DFT results

SSeTi, atomically thin sheet, lattice parameters set to SnSSe values
functional: HSE
remark: doubtful
ionization energy: 6.14 eV

YOBr, sheet
functional: GGA-PBEsol
ionization energy: 7.21 eV

hafnium oxide, atomically thin sheet, +1.2% in-plane biaxial strain
functional: GGA-PBE
ionization energy: 7.75 eV

Mg4I5Br3, sheet, +1.5% biaxial strain in its plane
functional: HSE06@PBE
ionization energy: 7.25 eV

copper(II) fluoride, atomically thin sheet
functional: r²SCAN
ionization energy: 7.99 eV

VSeTe, sheet, +2% uniaxial strain along a shortest lattice vector
functional: GGA-PBEsol
ionization energy: 5.34 eV

AsPSe2Te, atomically thin sheet, +1.5% in-plane uniaxial strain perpendicular to the shortest lattice vector
functional: revPBE+D3(BJ)
remark: doubtful: the k-points may have missed a band edge, or a crossing of bands
ionization energy: 4.56 eV

SnSSe, sheet, +2.25% uniaxial strain in its plane, at right angles to a shortest lattice vector, other dimensions held
functional: DFT-LDA
ionization energy: 6.37 eV

ordered Mo0.5W0.5S2, atomically thin sheet, +1.5% in-plane uniaxial strain perpendicular to the shortest lattice vector
functional: HSEsol
ionization energy: 6.30 eV

tungsten ditelluride, atomically thin sheet, uniaxially strained by -3% along a shortest lattice vector
functional: GGA-PBE
ionization energy: 4.64 eV

arsenic trisulfide, atomically thin sheet, +1% in-plane uniaxial strain perpendicular to the shortest lattice vector
functional: PBE+D4
ionization energy: 5.74 eV

BiSbTe3, sheet, +2% biaxial strain in its plane
functional: GGA-PBEsol
ionization energy: 5.28 eV